DFT results

Sr2MgAsPO8 in R3m was studied in HSE06 hybrid DFT, where its onset of strong absorption (10 per μm) equals 6.964 eV, its reflectance at 589 nm equals 7.210 %, its refractive index at 589 nm equals 1.734, its extinction coefficient at 589 nm equals 0.000, its refractive index at 193 nm equals 2.033 and its extinction coefficient at 193 nm equals 0.047.
As measured, unstrained TeO2 (P41212) has a refractive index of 2.35. Within DD-RSH-CAM, alpha-tellurium dioxide ((001) in-plane biaxial strain of +3%) is found to have an onset of strong absorption (10 per μm) of 5.059 eV, a reflectance at 589 nm of 13.30 %, a refractive index at 589 nm of 2.148, an extinction coefficient at 589 nm of 0.000, a refractive index at 193 nm of 2.669 and an extinction coefficient at 193 nm of 1.250.
Within DFT (PBEsol), Sr2BiSbO6 in R-3 is found to have an onset of strong absorption (10 per μm) of 2.864 eV, a reflectance at 589 nm of 18.52 %, a refractive index at 589 nm of 2.511, an extinction coefficient at 589 nm of 0.000, a refractive index at 193 nm of 1.936 and an extinction coefficient at 193 nm of 1.081.
rhombohedral Co$_{2}$CrGaO$_{6}$ in R3 ((0001) in-plane biaxial strain of -1.6%) was studied in HSE03, where its onset of strong absorption (10 per μm) equals 2.608 eV, its reflectance at 589 nm equals 33.30 %, its refractive index at 589 nm equals 3.729, its extinction coefficient at 589 nm equals 0.000, its refractive index at 193 nm equals 2.324 and its extinction coefficient at 193 nm equals 1.241.
Within WC, monoclinic AgHSe in Cc is found to have an onset of strong absorption (10 per μm) of 1.945 eV, a reflectance at 589 nm of 32.11 %, a refractive index at 589 nm of 3.475, an extinction coefficient at 589 nm of 0.669, a refractive index at 193 nm of 1.900 and an extinction coefficient at 193 nm of 1.512.
orthorhombic Nb$_{2}$MoO$_{8}$ in Cmm2 (lattice parameters set to V$_{2}$MoO$_{8}$ values) was studied in r2SCAN meta-GGA, where its onset of strong absorption (10 per μm) equals 3.138 eV, its reflectance at 589 nm equals 18.09 %, its refractive index at 589 nm equals 2.480, its extinction coefficient at 589 nm equals 0.000, its refractive index at 193 nm equals 2.158 and its extinction coefficient at 193 nm equals 1.648.
monoclinic Ba$_{2}$BiTaO$_{6}$ in C2/m (uniaxial [001] strain of +0.75%) was studied in HSE06 hybrid DFT, where its onset of strong absorption (10 per μm) equals 4.284 eV, its reflectance at 589 nm equals 13.82 %, its refractive index at 589 nm equals 2.183, its extinction coefficient at 589 nm equals 0.000, its refractive index at 193 nm equals 2.621 and its extinction coefficient at 193 nm equals 1.088.
SrBaP2O6 in Cm, no. 8 was studied in r2SCAN meta-GGA, where its onset of strong absorption (10 per μm) equals 1.224 eV, its reflectance at 589 nm equals 7.580 %, its refractive index at 589 nm equals 1.018, its extinction coefficient at 589 nm equals 0.578, its refractive index at 193 nm equals 1.804 and its extinction coefficient at 193 nm equals 0.399.
orthorhombic MgZn$_{5}$S$_{6}$ in C222 was studied in mBJ, where its onset of strong absorption (10 per μm) equals 5.089 eV, its reflectance at 589 nm equals 13.53 %, its refractive index at 589 nm equals 2.163, its extinction coefficient at 589 nm equals 0.000, its refractive index at 193 nm equals 3.013 and its extinction coefficient at 193 nm equals 0.769.
Hg2Cd2S3Te in Cm (on the lattice of Hg2Zn2S3Te) was studied in r2SCAN meta-GGA (remark: doubtful: the cells may differ in a second way, such as a distortion that only some of them made, so their differences needn't come from the stated change), where its onset of strong absorption (10 per μm) equals 2.351 eV, its reflectance at 589 nm equals 24.85 %, its refractive index at 589 nm equals 2.928, its extinction coefficient at 589 nm equals 0.394, its refractive index at 193 nm equals 2.114 and its extinction coefficient at 193 nm equals 1.844.
orthorhombic LuSiNO$_{2}$ in Imma was studied in HSE06 hybrid DFT, where its onset of strong absorption (10 per μm) equals 6.120 eV, its reflectance at 589 nm equals 13.79 %, its refractive index at 589 nm equals 2.181, its extinction coefficient at 589 nm equals 0.000, its refractive index at 193 nm equals 2.871 and its extinction coefficient at 193 nm equals 0.279.
Within DD-r2SCANH, hexagonal LiO in P63/mmc (-0.75% uniaxial strain along [1-100]) is found to have an onset of strong absorption (10 per μm) of 7.473 eV, a reflectance at 589 nm of 4.940 %, a refractive index at 589 nm of 1.571, an extinction coefficient at 589 nm of 0.000, a refractive index at 193 nm of 1.748 and an extinction coefficient at 193 nm of 0.001.